Simulation summary

indium gallium zinc oxide in P2/m, hydrogen-zinc pair (H_i–Zn_Ga), host with row-type Ga–Zn order, defect in charge state q = 0 by r2SCAN meta-GGA -> Bader effective charge of an individual Zn atom at a distance of 1.0 Å from the defect center 1.33 e, Bader effective charge of an individual O atom at a distance of 1.3 Å from the defect center -1.31 e, Bader effective charge of an individual O atom at a distance of 1.7 Å from the defect center -1.30 e, average partial charge from Bader analysis of 2 oxygen atoms 2.6 Å away from the defect center -1.29 e, Bader effective charge of an individual O atom at a distance of 2.7 Å from the defect center -1.30 e, average partial charge from Bader analysis of 2 zinc atoms 2.8 Å away from the defect center 1.33 e
single Zn atom on suspended h-BN monolayer with a tetravacancy centred on one N whose 6 edge atoms are substituted by O, at the relaxed adatom position by r²SCAN+rVV10 -> Bader charge on the Zn atom 0.04 e, m_Hirshfeld(Zn) 0.00 Bohr magnetons, total spin moment M_tot 0 Bohr magnetons, minimum Zn–O separation 3.40 Å, minimum Zn–B separation 3.68 Å
one Zn atom on freestanding single-layer graphene hosting a DV(555-777) defect, at the relaxed adatom position by r²SCAN+rVV10 -> Bader charge on the Zn atom 0.02 e, minimum Zn–C separation 3.53 Å
an extra Zn atom in amorphous Si3N4, charge +2, mean over cells' lowest sites by r2SCAN meta-GGA (remark: a learned potential made the glass; the guest binds to a flaw of the glass in some cells) -> Bader charge on the Zn atom 1.17 e, total spin moment M_tot 0 Bohr magnetons
aluminium nitride in P63mc, Zn solute atom at an Al lattice site near the I2 SF on (0001), q = -1 by r2SCAN meta-GGA -> Bader charge of Zn at the site nearest the fault plane 1.07 e, d_min(Zn–X) at the site nearest the fault plane, X = any neighboring atom 2.016 Å, net atomic charge of Zn from Bader analysis, far from the fault 1.10 e, nearest-neighbor distance of Zn far from the fault 2.016 Å
iridium in Fm-3m, Ir-site Zn at the energy barrier top for 1/6[11-2] shear on (111) by r2SCAN meta-GGA -> Bader charge of Zn at the site nearest the fault plane 0.68 e, d_min(Zn–X) at the site nearest the fault plane, X = any neighboring atom 2.675 Å, net atomic charge of Zn from Bader analysis, far from the fault 0.70 e, nearest-neighbor distance of Zn far from the fault 2.716 Å, relaxation volume far from the fault -0.6 Å^3
B4 zinc monoxide, oxygen-site vacancy (VO), q = +2 by r2SCAN meta-GGA -> average partial charge from Bader analysis of 3 zinc atoms 2.4 Å away from the defect center 1.20 e, Bader effective charge of an individual Zn atom at a distance of 2.5 Å from the defect center 1.22 e, average partial charge from Bader analysis of 8 oxygen atoms 3.2 Å away from the defect center -1.26 e, Bader effective charge of an individual Zn atom at a distance of 3.2 Å from the defect center 1.29 e, average partial charge from Bader analysis of 3 oxygen atoms 3.3 Å away from the defect center -1.25 e
excess Zn atom in non-crystalline Al2SiO5, charge q = +2, average of all cells by r2SCAN meta-GGA (remark: a learned potential made the glass) -> atoms-in-molecules charge of Zn at the migration TS 1.34 e, net spin moment at the transition state of migration 0 Bohr magnetons, Zn nearest-neighbor distance at the top of the migration barrier 1.91 Å, transition-state strain energy of the glass matrix for migration 2.70 eV
ruthenium monoaluminide in Pm-3m, zinc-for-ruthenium substitution (ZnRu) by r2SCAN meta-GGA -> Bader charge on Zn -0.39 e, μ(Zn) 0.0 Bohr magnetons, relaxation volume 1.6 Å^3, nearest Zn–Al separation 2.69 Å, nearest Zn–Ru separation 2.91 Å
lone zinc atom on a free-standing one-layer 1H-NbS2 membrane with one vacant S column (two S atoms missing), at the relaxed adatom position by rev-vdW-DF2 -> Bader charge on the Zn atom 0.20 e, m_Hirshfeld(Zn) 0.00 Bohr magnetons, total spin moment M_tot 0 Bohr magnetons, minimum Zn–Nb separation 2.82 Å
zirconium(III) nitride in Fm-3m, interstitial zinc (Zn_i) diffusion by r2SCAN meta-GGA -> Bader atomic charge of zinc in the transition-state configuration 0.51 e, m_Zn at the TS 0.0 Bohr magnetons, relaxation volume at the saddle point 20.2 Å^3, closest Zn-N contact in the saddle-point configuration 1.83 Å, closest Zn-Zr contact in the saddle-point configuration 2.25 Å
interstitial Zn in densified vitreous SiO2, charge state +2, averaged over the lowest-energy site in each cell by r2SCAN meta-GGA (remark: the glass is a bond-switching model) -> Bader charge on the Zn atom 1.42 e, total spin moment M_tot 0 Bohr magnetons